First-principles data

- MgO in Fm-3m, Fe on Mg's site, charge +1, 5 unpaired electrons, no free-carrier scattering: HSE06 (partly with r2SCAN force constants) + T-matrix and Boltzmann transport (remark: the same calculation in r2SCAN missed its lab check on dopants that give free carriers; the defect's scattering is probably a little low; leaves out scattering by the defect's spin or reorientation) defect density required to reduce the lattice thermal conductivity by 10% at 300 K 6e+19 cm⁻³
- wurtzite aluminum nitride, Al-site B, uncharged defects, mean over crystal directions: PBEsol (partly with r2SCAN force constants) + T-matrix and Boltzmann transport (remark: the same calculation in r2SCAN missed its lab check) defect density required to reduce the lattice thermal conductivity by 10% at 300 K 2.7e+19 cm⁻³, defect density required to reduce the lattice thermal conductivity by 50% at 300 K 4.4e+20 cm⁻³
- 3C-SiC in F-43m, Rh on Si's site, charge +1, no free-carrier scattering: PBEsol (partly with r2SCAN force constants) + T-matrix and Boltzmann transport (remark: the same calculation in r2SCAN missed its lab check on dopants that give free carriers; the defect's scattering is probably a little low; may not be converged in the phonon mesh; from a small supercell, whose images affect the defect strongly) defect density required to reduce the lattice thermal conductivity by 10% at 300 K 1.8e+18 cm⁻³, defect density required to reduce the lattice thermal conductivity by 50% at 300 K 5.6e+19 cm⁻³
- C in Fd-3m, Al on C's site, charge +1, 2 unpaired electrons, no free-carrier scattering: PBEsol (partly with r2SCAN force constants) + T-matrix and Boltzmann transport (remark: the same calculation in r2SCAN missed its lab check on dopants that give free carriers; leaves out scattering by the defect's spin or reorientation; rough, as its spin state depends on the k-points) defect density required to reduce the lattice thermal conductivity by 10% at 300 K 1.5e+18 cm⁻³, defect density required to reduce the lattice thermal conductivity by 50% at 300 K 2.3e+19 cm⁻³
- zinc-blende GaP in F-43m, Co on Ga's site, charge -1, 3 unpaired electrons, no free-carrier scattering: r2SCAN + T-matrix and Boltzmann transport (remark: this method missed its lab check on dopants that give free carriers; the defect's scattering is probably a little low; leaves out scattering by the defect's spin or reorientation; the change in the bonds probably reaches beyond the atoms calculated) defect density required to reduce the lattice thermal conductivity by 10% at 300 K 5.2e+19 cm⁻³, defect density required to reduce the lattice thermal conductivity by 50% at 300 K 7.2e+20 cm⁻³
- cubic indium(III) oxide, O-site N, electrically neutral, paramagnetic with 1 unpaired e⁻: HSE06 (partly with r2SCAN force constants) + T-matrix and Boltzmann transport (remark: the same calculation in r2SCAN missed its lab check; leaves out scattering by the defect's spin or reorientation) defect density required to reduce the lattice thermal conductivity by 10% at 300 K 2.4e+20 cm⁻³
- zinc-blende InP in F-43m, Cd on In's site, charge -1, no free-carrier scattering: r2SCAN + T-matrix and Boltzmann transport (remark: this method missed its lab check on dopants that give free carriers; the defect's scattering is probably a little low) defect density required to reduce the lattice thermal conductivity by 10% at 300 K 1.9e+19 cm⁻³, defect density required to reduce the lattice thermal conductivity by 50% at 300 K 3.4e+20 cm⁻³
- zincblende indium(III) arsenide, In-site Y, neutral charge state: HSE06 (partly with r2SCAN force constants) + T-matrix and Boltzmann transport (remark: the same calculation in r2SCAN missed its lab check) defect density required to reduce the lattice thermal conductivity by 10% at 300 K 7.2e+18 cm⁻³, defect density required to reduce the lattice thermal conductivity by 50% at 300 K 1.4e+20 cm⁻³
- diamond cubic silicon in Fd-3m, No. 227, vacancy on Si's site, defect charge +2, carrier-phonon scattering not included: r2SCAN + T-matrix and Boltzmann transport (remark: this method missed its lab check on dopants that give free carriers; the change in the bonds probably reaches beyond the atoms calculated; a lower structure may have been missed; this charge state may not be the stable one; rough, as an atom is too loosely held to be harmonic; sensitive to a small gap between the defect's levels) defect density required to reduce the lattice thermal conductivity by 10% at 300 K 1.5e+18 cm⁻³, defect density required to reduce the lattice thermal conductivity by 50% at 300 K 3.1e+19 cm⁻³
- ZnInGaO4 in R3m, Y on Zn's site, ordered model, charge +1, no free-carrier scattering, averaged over directions: HSE06 (partly with r2SCAN force constants) + T-matrix and Boltzmann transport (remark: the same calculation in r2SCAN missed its lab check on dopants that give free carriers; the defect's scattering is probably a little low; the real, disordered material conducts heat much less well) defect density required to reduce the lattice thermal conductivity by 10% at 300 K 4.8e+19 cm⁻³
- zincblende Ge0.5Si0.5, Si-site Pt, ordered approximant, zero net defect charge: PBEsol (partly with r2SCAN force constants) + T-matrix and Boltzmann transport (remark: the same calculation in r2SCAN missed its lab check; may not be converged in the phonon mesh; rough, as its electronic state depends on the k-points; the real, disordered material conducts heat much less well; rough, as an atom is too loosely held to be harmonic; the force constants are rough) defect density required to reduce the lattice thermal conductivity by 10% at 300 K 5.3e+17 cm⁻³, defect density required to reduce the lattice thermal conductivity by 50% at 300 K 9.9e+18 cm⁻³
- beta-silicon nitride, Si-site Li, charge state -3, free-carrier scattering neglected, directionally averaged: HSE06 (partly with r2SCAN force constants) + T-matrix and Boltzmann transport (remark: the same calculation in r2SCAN missed its lab check on dopants that give free carriers; the defect's scattering is probably a little low; this method makes the pure crystal's conductivity far too high; a defect's relative effect may be much too large) defect density required to reduce the lattice thermal conductivity by 10% at 300 K 7.2e+18 cm⁻³, defect density required to reduce the lattice thermal conductivity by 50% at 300 K 1.1e+20 cm⁻³
- zincblende aluminium phosphide in F-43m, No. 216, Al-site Sb, neutral charge state: HSE06 (partly with r2SCAN force constants) + T-matrix and Boltzmann transport (remark: the same calculation in r2SCAN missed its lab check; from a small supercell, whose images affect the defect strongly; rough, as an atom is too loosely held to be harmonic; the force constants are rough) defect density required to reduce the lattice thermal conductivity by 10% at 300 K 1.4e+18 cm⁻³, defect density required to reduce the lattice thermal conductivity by 50% at 300 K 2.6e+19 cm⁻³
- corundum-type gallium(III) oxide, Ga-site Na, charge state -2, free-carrier scattering neglected, directionally averaged: r2SCAN + T-matrix and Boltzmann transport (remark: this method missed its lab check on dopants that give free carriers; the defect's scattering is probably a little low) defect density required to reduce the lattice thermal conductivity by 10% at 300 K 1.5e+20 cm⁻³
- tetragonal germania, Ge-site Sb, charge state +1, free-carrier scattering neglected, directionally averaged: r2SCAN + T-matrix and Boltzmann transport (remark: this method missed its lab check on dopants that give free carriers; the defect's scattering is probably a little low) defect density required to reduce the lattice thermal conductivity by 10% at 300 K 1.1e+20 cm⁻³
- baddeleyite (zirconium dioxide), O-site N, three-coordinate oxygen site, charge state -1, without electron-phonon scattering, orientationally averaged: PBEsol (partly with r2SCAN force constants) + T-matrix and Boltzmann transport (remark: the same calculation in r2SCAN missed its lab check on dopants that give free carriers; the defect's scattering is probably a little low; the host's anharmonic force constants fit less well than usual) defect density required to reduce the lattice thermal conductivity by 10% at 300 K 5.8e+20 cm⁻³
- wurtzite ZnO in P63mc, P on O's site, neutral, 1 unpaired electron, averaged over directions: HSE06 (partly with r2SCAN force constants) + T-matrix and Boltzmann transport (remark: the same calculation in r2SCAN missed its lab check; leaves out scattering by the defect's spin or reorientation; the change in the bonds probably reaches beyond the atoms calculated) defect density required to reduce the lattice thermal conductivity by 10% at 300 K 7.8e+18 cm⁻³, defect density required to reduce the lattice thermal conductivity by 50% at 300 K 1.3e+20 cm⁻³
- zinc-blende BP in F-43m, F on P's site, charge +1, 1 unpaired electron, F relaxed off the site, no free-carrier scattering: HSE06 (partly with r2SCAN force constants) + T-matrix and Boltzmann transport (remark: the same calculation in r2SCAN missed its lab check on dopants that give free carriers; leaves out scattering by the defect's spin or reorientation; from a small supercell, whose images affect the defect strongly) defect density required to reduce the lattice thermal conductivity by 10% at 300 K 1.2e+18 cm⁻³, defect density required to reduce the lattice thermal conductivity by 50% at 300 K 2.1e+19 cm⁻³
- hexagonal gallium(III) nitride, Ga-site Ba, charge state -1, free-carrier scattering neglected, directionally averaged: r2SCAN + T-matrix and Boltzmann transport (remark: this method missed its lab check on dopants that give free carriers; the defect's scattering is probably a little low) defect density required to reduce the lattice thermal conductivity by 10% at 300 K 1.9e+18 cm⁻³, defect density required to reduce the lattice thermal conductivity by 50% at 300 K 3.9e+19 cm⁻³
- alpha-aluminum oxide in R-3c, No. 167, Al-site Sb, uncharged defects, mean over crystal directions: HSE06 (partly with r2SCAN force constants) + T-matrix and Boltzmann transport (remark: the same calculation in r2SCAN missed its lab check; may not be converged in the phonon mesh) defect density required to reduce the lattice thermal conductivity by 10% at 300 K 1.6e+19 cm⁻³, defect density required to reduce the lattice thermal conductivity by 50% at 300 K 2.9e+20 cm⁻³
- zinc-blende GaSb in F-43m, F on Sb's site, neutral, F relaxed off the site, like an interstitial beside a vacancy: PBEsol (partly with r2SCAN force constants) + T-matrix and Boltzmann transport (remark: the same calculation in r2SCAN missed its lab check; from a small supercell, whose images affect the defect strongly; the host's gap nearly or wholly closes in this functional; sensitive to a small gap between the defect's levels) defect density required to reduce the lattice thermal conductivity by 10% at 300 K 2.1e+18 cm⁻³, defect density required to reduce the lattice thermal conductivity by 50% at 300 K 3.7e+19 cm⁻³
- cubic BAs in F-43m, W on B's site, charge -1, W relaxed off the site, like an interstitial beside a vacancy, no free-carrier scattering: HSE06 (partly with r2SCAN force constants) + T-matrix and Boltzmann transport (remark: the same calculation in r2SCAN missed its lab check on dopants that give free carriers; rough, as its electronic state depends on the k-points; rough, as it relaxed to another structure than r2SCAN's; that move may be an artifact of one k-point) defect density required to reduce the lattice thermal conductivity by 10% at 300 K 1.4e+17 cm⁻³, defect density required to reduce the lattice thermal conductivity by 50% at 300 K 1.4e+18 cm⁻³
- zincblende aluminum arsenide in F-43m, No. 216, As-site Se, defect charge +1, carrier-phonon scattering not included: r2SCAN + T-matrix and Boltzmann transport (remark: this method missed its lab check on dopants that give free carriers; the defect's scattering is probably a little low; the change in the bonds probably reaches beyond the atoms calculated) defect density required to reduce the lattice thermal conductivity by 10% at 300 K 7.4e+19 cm⁻³
- BN in F-43m, F on N's site, charge +1, 1 unpaired electron, no free-carrier scattering: HSE06 (partly with r2SCAN force constants) + T-matrix and Boltzmann transport (remark: the same calculation in r2SCAN missed its lab check on dopants that give free carriers; the defect's scattering is probably a little low; leaves out scattering by the defect's spin or reorientation; from a small supercell, whose images affect the defect strongly; rough, as an atom is too loosely held to be harmonic; rough, as its distortion may be an artifact of one k-point) defect density required to reduce the lattice thermal conductivity by 10% at 300 K 3.8e+18 cm⁻³, defect density required to reduce the lattice thermal conductivity by 50% at 300 K 5e+19 cm⁻³